Computed values

We ran HSE on a (110) slab of SnOsNbLi (F-43m) (13.4-Å-thick slab) and found that its calculated band gap is 0.00 eV.

When the (11-20) surface of RuCoPbO6 (P312) (10.1 Å film) is calculated with CHGNet 0.3.0 (machine-learned potential), the surface energy is 0.30 J/m2.

When the point defect W_Mo (next to 4 S and 2 Se) in ReMo3S4Se4 (Imm2) (1 out of 6) is calculated with r²SCAN+rVV10, the lattice constant a is 3.223 Å, the lattice constant b is 25.55 Å, the lattice constant c is 5.623 Å, the mean distance from the doped site to its 6 nearest neighbours is 2.458 Å and the change in volume per atom is 0.058 %.

When Co2CaB2N (I4/mmm) is calculated with PET-OMat-S (machine-learned potential), the shear modulus (Hill average) is 82.77 GPa, the Young's modulus (Hill average) is 214.8 GPa, the elastic constant C11 is 243.7 GPa, the elastic constant C12 is 145.1 GPa, the elastic constant C13 is 122.6 GPa and the elastic constant C33 is 331.0 GPa.